DFT results

Task: estimate the r2SCAN+rVV10 result for LaZrSb (No. 129).
Answer: quadrupole coupling size (Zr) 9.09 MHz, highest NQR line (Zr) 2.73 MHz, field gradient Vzz (Sb) 1.26 ×10²¹ V/m², field gradient's asymmetry (Sb) 0.00, quadrupole coupling size (Sb) 16.5 MHz and highest NQR line (Sb) 4.95 MHz

Task: estimate the r2SCAN+rVV10 result for Ba2GePo2S2 (No. 11).
Answer: quadrupole coupling size (S) 21.6 MHz and highest NQR line (S) 10.8 MHz

Q: What does r2SCAN+rVV10 give for La6GeSb2Se3 (No. 12)?
A: The quadrupole coupling size (Sb) is 25.1 MHz and the highest NQR line (Sb) is 7.25 MHz.

Q: What does r2SCAN+rVV10 give for C9H24Al2N2 (No. 13)?
A: The quadrupole coupling size (Al) is 22.1 MHz and the highest NQR line (Al) is 6.56 MHz.

Q: What does r2SCAN meta-GGA give for Cs2Zn(SO4)2·6H2O (P21/c)?
A: The quadrupole coupling size (Zn) is 8.39 MHz, the highest NQR line (Zn) is 2.34 MHz, the field gradient Vzz (S) is -0.64 ×10²¹ V/m², the field gradient's asymmetry (S) is 0.88, the quadrupole coupling size (S) is 1.07 MHz and the highest NQR line (S) is 0.599 MHz.

Q: What does r2SCAN meta-GGA give for LaNiAs (No. 109)?
A: The quadrupole coupling size (Ni) is 34.9 MHz, the highest NQR line (Ni) is 17.5 MHz, the field gradient Vzz (As) is -4.14 ×10²¹ V/m², the field gradient's asymmetry (As) is 0.13, the quadrupole coupling size (As) is 31.1 MHz and the highest NQR line (As) is 15.6 MHz.

Task: estimate the r2SCAN+U result for CaZnCo2F8 (Cmmm).
Answer: quadrupole coupling size (Zn) 2.75 MHz, highest NQR line (Zn) 0.770 MHz, field gradient Vzz (Co) -9.43 ×10²¹ V/m², field gradient's asymmetry (Co) 0.12, quadrupole coupling size (Co) 95.7 MHz and highest NQR line (Co) 20.5 MHz

Q: What does r2SCAN meta-GGA give for LaMnSe3 (No. 62)?
A: The quadrupole coupling size (Mn) is 14.4 MHz and the highest NQR line (Mn) is 4.04 MHz.